First-principles data

When the (110) surface of Tl4InBr5 (I4/m) (7.3 Å film) is calculated with r²SCAN, the calculated min. direct gap is 2.575 eV.
We ran r2SCAN+rVV10 on a neutral molybdenum-on-chromium antisite in CrHf2Mo3 (R-3m) (24-atom cell) and found that its N(E) within ~0.4 eV of E_F is 0.560 states/eV per atom.